Computed values

## YCuSe₂ (P3m1)
PET-OMAD-S (machine-learned potential) results
softest optical mode frequency at q = 0 (negative if unstable): 86.18 1/cm

## InB₃Sb₄ (P4̄m2)
SCAN results
theoretical VBM–CBM gap: 0.0 eV

## Sr₂YAlAg₂Se₆ (Cm)
r2SCAN results
remark: doubtful
one-third of the trace of the high-frequency dielectric tensor: 7.314
long-wavelength index of refraction (isotropic average): 2.704

## RbNaZnS₂ (C2/c), sheared by +1.8% between the [010] and [100] axes
RS-DDH+SOC results
theoretical VBM–CBM gap: 4.2 eV

## kesterite-type copper zinc germanium selenide
r2SCAN results
effective mass of electrons: 0.06 m₀

## Ca₂PdIn (P4/mmm)
PBEsol results
elastic Debye temperature θ_D: 234.0 K

## GeSi3 (R-3), +1% biaxial strain in the (0001) plane
r2SCAN results
strain component in the direction normal to (0001): -0.411 %

## Mo₂RhCu (P4/mmm)
r2SCAN results
average volume per atom: 14 Å³ per atom